crystal & symmetry & method & calculated energy band gap [eV] \\
\hline
AuCu₂Li & I4̄m2, no. 119 & r2SCAN+SOC & 0.00 \\
Co₂BC₃ & Fmmm, no. 69 & PBEsol & 0.00 \\